Calculated properties

Crystal, Space group, Theory, Calculated Eg^dir [eV], Density [g/cm^3], Decomposition energy (negative if stable) [meV atom⁻¹]
sodium indium telluride (NaInTe2), No. 119, HSEsol, 1.57, 4.96, 77